Simulation summary

Compound & Case & Method & Remark & Result \\
\hline
reaction Ru(acac)2(CO)2* → Ru(acac)2(CO)* + CO* on Ru(0001) precovered with 3.8 NH per nm² & 1.59 nm² cell, acac: acetylacetonate & RPBE//rev-vdW-DF2 & the reactant is unbound in this method, so this means little & E_a from the adsorbed reactant 0.12 eV \\
dissociation of adsorbed AlH(CH3)Cl into Al(CH3)Cl* and H* on Al-terminated Ni2Al3(10-11) & - & RPBE//rev-vdW-DF2 & - & E_a from the adsorbed reactant 0.43 eV; TS energy vs. gas-phase reactant -1.30 eV \\
reaction IrCl* → Ir* + Cl* on Al/Ir-terminated IrAl(110) precovered with 3.9 I per nm² & surface cell area 1.02 nm² & r2SCAN+rVV10//rev-vdW-DF2 & the same calculation in rev-vdW-DF2 missed its lab check on clean surfaces' barriers & E_a from the adsorbed reactant 0.63 eV; activation barrier for the back reaction starting from separately adsorbed products 0.26 eV; coverage-induced shift of the transition-state energy from its clean-surface value, both relative to the gas phase 0.30 eV \\
elementary step CH3CH(CH3)OH* → CH3CH(CH2)OH* + H* on Cl-covered Rh(111) with 6.0 preadsorbed Cl atoms per nm² & surface cell area 1.01 nm² & optB88-vdW//rev-vdW-DF2 & the same calculation in rev-vdW-DF2 missed its lab check on clean surfaces' barriers & E_a from the adsorbed reactant 0.94 eV; coverage-induced shift of the transition-state energy from its clean-surface value, both relative to the gas phase 0.04 eV \\
the reaction Ir(acac)(CO)2* → Ir(acac)(CO)* + CO* on Ir(111) precovered with 7.4 O per nm² & 1.61 nm² cell, acac: acetylacetonate & rev-vdW-DF2 & this method missed its lab check on clean surfaces' barriers & E_a from the adsorbed reactant 0.56 eV \\
reaction Co(acac)2* → Co(CH3C(O)CHC(CH2)O)(acac)* + H* on Co/Si-terminated CoSi(100) precovered with 1.9 acac per nm² & 1.56 nm² cell, acac: acetylacetonate & r2SCAN+rVV10//rev-vdW-DF2 & the same calculation in rev-vdW-DF2 missed its lab check on clean surfaces' barriers; the energy of spin polarization is rev-vdW-DF2's; the slab's lower magnetic state isn't used; may be off by tenths of an eV, from the treatment of spin; may be bound too weakly, as this method favours another spin & E_a from the adsorbed reactant 0.98 eV \\
the reaction Cu(cyclo[CCHCHCHCH])* → Cu* + cyclo[CCHCHCHCH]* on Al/Cu-terminated θ-CuAl2(101) & - & RPBE//rev-vdW-DF2 & - & E_a from the adsorbed reactant 0.66 eV \\
reaction Co(acac)2* → Co(acac)* + acac* on Si-terminated CoSi2(111) precovered with 5.4 Cl per nm² & 1.49 nm² cell, acac: acetylacetonate & optB88-vdW//rev-vdW-DF2 & the same calculation in rev-vdW-DF2 missed its lab check on clean surfaces' barriers; a lower path may have been missed; DFT didn't follow the whole path & E_a from the adsorbed reactant 0.28 eV; TS energy vs. gas-phase reactant -2.59 eV \\
reaction Ru(C6H6)(chd)* → Ru(chd)* + C6H6* on Al-terminated RuAl(100) precovered with 6.2 CH3 per nm² & 1.61 nm² cell, chd: 1,3-cyclohexadiene & optB88-vdW//rev-vdW-DF2 & the same calculation in rev-vdW-DF2 missed its lab check on clean surfaces' barriers & E_a from the adsorbed reactant 1.76 eV; TS energy vs. gas-phase reactant 0.77 eV \\
reaction Si2Cl6* → 2 SiCl3* on Si-terminated NbSi2(10-12) precovered with 6.5 CH3 per nm² & surface cell area 1.53 nm² & r2SCAN+rVV10//rev-vdW-DF2 & the same calculation in rev-vdW-DF2 missed its lab check on clean surfaces' barriers; the surface itself rearranges; the layer rearranges into a higher form than its reference, and a lower one may exist; may include a further rebuilding of the surface; further bonds break past the saddle & E_a from the adsorbed reactant 2.17 eV \\
the reaction N2H4* → NH2NH* + H* on Mo(321) precovered with 12.6 NH per nm² & 1.11 nm² cell & optB88-vdW//rev-vdW-DF2 & the same calculation in rev-vdW-DF2 missed its lab check on clean surfaces' barriers & E_a from the adsorbed reactant 0.68 eV; activation barrier for the back reaction starting from separately adsorbed products 1.84 eV; coverage-induced shift of the transition-state energy from its clean-surface value, both relative to the gas phase 0.72 eV \\
the reaction Hf(NH2)F* → HfF* + NH2* on Hf/N-terminated HfN(100) & - & RPBE//rev-vdW-DF2 & - & E_a from the adsorbed reactant 1.53 eV \\